DFT results

Task: estimate the DD-PBE0 result for Cl on O's site in amorphous In-Zn oxide (In:Zn = 1:5) (at an O site originally bonded to In at 2.04 Å, In at 2.08 Å, In at 2.13 Å, Fermi level at the conduction band minimum, against ½Cl2 and ½O2) (remark: a learned potential made the glass; not checked against measurements; one site in one model; the ion has left its site, so it's more like an interstitial near a neutral vacancy).
Answer: ΔE_f (charge -1) 1.61 eV

Q: What does RPBE//rev-vdW-DF2 give for OOH adsorbed on O-precovered Ir(111) with 9.7 O atoms per nm² (surface cell area 1.03 nm²) (remark: the same calculation in rev-vdW-DF2 missed its lab check on clean surfaces; the layer rearranges into a higher form than its reference, and a lower one may exist; the search may have missed a lower arrangement of the layer)?
A: The formation energy with H2O(g) and H2(g) as reference states is 4.31 eV.